perovskite CaTiO3 with 1 Zr for Ti in 8 formula units, stress-free
functional: LDA
remark: not checked against measurements
energy measured from the phase-separated perovskites 0.875 CaTiO3 + 0.125 CaZrO3: 44.4 meV per formula unit